DFT results

## SrThAs2 [R-3m], start: r²SCAN
G0W0 from r²SCAN results
smallest direct energy gap from single-shot GW with r²SCAN orbitals and eigenvalues: 1.21 eV
r2SCAN-based G0W0 direct–fundamental gap difference: 0.49 eV

## SrRb6S4 [P63mc]
r2SCAN results
heat of formation: -1.42 eV atom⁻¹